First-principles data

We ran r²SCAN on monoclinic Pd₈Ga₂Sb (palladium gallium antimonide) (C2/m, #12) and found that its plasma frequency is 4.91 eV, its rms Fermi velocity is 6.12 ×10⁵ m/s, its resistivity times mean free path is 13.3 ×10⁻¹⁶ Ω m², its lowest plasma frequency is 4.41 eV, its highest plasma frequency is 5.28 eV and its resistivity times mean free path along best axis is 12.0 ×10⁻¹⁶ Ω m².